Simulation summary

Task: estimate the optB88-vdW//rev-vdW-DF2 result for the reaction BH2OC(CH3)(CHC(CH3)(O))* → acac* + BH2* on Ni(111) (acac: acetylacetonate) (remark: not checked against measurements).
Answer: ΔE$_{rxn}$ (species adsorbed separately) 0.28 eV

Task: estimate the rev-vdW-DF2//r2SCAN+rVV10 result for the etch step *NbF2 + *F → NbF3(g) (the Nb is an adatom, and takes F from the terrace) on Nb(110) with 7.3 F per nm² on its terrace (1.23 nm² cell) (remark: not checked against measurements).
Answer: ΔE to the adsorbed final state, prior to desorption 0.62 eV

Q: What does RPBE//rev-vdW-DF2 give for the reaction Si3H8* → SiH3SiH2SiH2* + H* on Si-terminated TiSi(210) (axes b < c < a) (remark: not checked against measurements; an adsorbate has partly split)?
A: The ΔE$_{rxn}$ (species adsorbed separately) is -0.23 eV.

Q: What does r2SCAN+rVV10 give for the etch step *IrO2 + *O → IrO3(g) (the Ir is an adatom, and takes O from the terrace) on Ir(111) with 3.9×10¹⁴ O/cm² on its terrace (1.02 nm² supercell) (remark: not checked against measurements)?
A: The ΔE to the adsorbed final state, prior to desorption is 0.93 eV.

Task: estimate the r2SCAN on r2SCAN+rVV10 geometries result for the reaction Si-F + HBr → Si-Br + HF of one molecule with one Si-F bond in FSG dielectric (SiOF) with [F] = 7 at.% (Si$_{36}$F$_8$O$_{68}$) (at one 1.58 Å Si–F bond selected for a low product energy, attacked Si coordinated by 1 F and 3 O, leaving F by 1 Si) (remark: the same calculation in r2SCAN+rVV10 missed its lab check on reaction energies; the glass is a bond-switching model).
Answer: energy change on reaction (starting from the free gas and the empty glass, by-product lost to the gas phase, negative if energetically favoured) 0.63 eV

Q: What does RPBE//rev-vdW-DF2 give for cyclo[CH$_2$CH$_2$CH$_2$CH$_2$CH$_2$]* → cyclo[CH$_2$CH$_2$CH$_2$CH$_2$CH]* + H* on Si-terminated PtSi(011) (b < a < c) (remark: not checked against measurements)?
A: The ΔE$_{rxn}$ (species adsorbed separately) is -0.86 eV.

Q: What does r2SCAN+rVV10 give for the reaction H* + H* → H2(g) (recombinative desorption) at facing atoms of two dimer rows (Si-H and Ge-H) on Si(001)-(2×1):H (2.36 nm² supercell) (remark: not checked against measurements; the path was followed in a higher electronic state)?
A: The energy change of reaction up to the adsorbed products is 2.02 eV and the desorption energy of the gaseous product is 0.03 eV.

Task: estimate the RPBE//rev-vdW-DF2 result for the reaction of adsorbed cyclo[C(CHCH)CHCHCHCHCH] with adsorbed O to adsorbed cyclo[C(CHC)CHCHCHCHCH] and OH on Ru(0001) (remark: not checked against measurements).
Answer: ΔE$_{rxn}$ (species adsorbed separately) 0.44 eV